DFT results

1. Ge1 P1 Sc4 Se2 [P2/m]: PBEsol density of states within about 0.2 eV of the Fermi level 0.272 states/eV per atom, shear modulus (Hill average) 57.82 GPa, Young's modulus (Hill average) 142.7 GPa, Poisson's ratio (Hill average) 0.234, longitudinal speed of sound in a polycrystal 5.948 km/s, transverse speed of sound in a polycrystal 3.506 km/s
2. Al1 C1 Mo2 [R-3m]: PBEsol density of states within about 0.2 eV of the Fermi level 1.080 states/eV per atom, mean Fermi velocity 2.971 10⁵ m/s, elastic constant C11 298.6 GPa, elastic constant C12 88.13 GPa, elastic constant C13 154.5 GPa, elastic constant C33 367.7 GPa
3. Hf3 N4 Ti1 [Pmm2]: LDA density of states within about 0.2 eV of the Fermi level 0.295 states/eV per atom
4. AlHf4N4 [I4/m], at 4 GPa: r²SCAN density of states within about 0.2 eV of the Fermi level 0.401 states/eV per atom
5. Ti3ZnO [P63/mmc]: PBEsol density of states within about 0.2 eV of the Fermi level 0.954 states/eV per atom, shear modulus (Hill average) 55.61 GPa, Young's modulus (Hill average) 148.3 GPa, elastic constant C11 246.3 GPa, elastic constant C12 95.62 GPa, elastic constant C13 100.6 GPa
6. Al2 Mg5 Ti1 [C222]: LDA density of states within about 0.2 eV of the Fermi level 0.755 states/eV per atom, spin polarisation near the Fermi level 9.87 %, largest spin moment on one atom 0.290 μB
7. C1 Mo1 V1 [P2_1/m]: r²SCAN density of states within about 0.2 eV of the Fermi level 0.490 states/eV per atom, Drude plasma energy (mean over directions) 4.937 eV, resistivity times mean free path, ρλ (mean over directions) 9.792 10⁻¹⁶ Ω m²
8. P2 Pd2 Ta1 [P-3m1], lattice parameters set to ZrPd2P2 values: MS-B86bl density of states within about 0.2 eV of the Fermi level 0.500 states/eV per atom